Simulation summary

formula, space group, case, functional, remark, result
ordered Sr₂PCl₀.₅I₀.₅, #166, -, r2SCAN meta-GGA, -, density 3.679 g/cm³; mean distance to the nearest neighbour 3.106 Å; lattice constant a 4.482 Å; lattice constant c 44.75 Å; mean distance from the Sr site to its first shell of neighbours 3.091 Å
VTe₂, #186, under biaxial strain of +1.5% in the (0001) plane, rev-vdW-DF2, -, "spin polarisation near the Fermi level 13.78 %; largest spin moment on one atom 0.906 μB; energy relative to the unstrained cell 2.288 meV/atom; mean in-plane stress, positive in tension 0.979 GPa"
NaZr₂Cl₆, #162, -, GGA-PBEsol, without LO-TO splitting, top optical phonon 321 cm-1
CuAl₂SbSe₂, #119, -, r2SCAN meta-GGA, -, hole mass (harmonic mean over directions) 0.312 m_e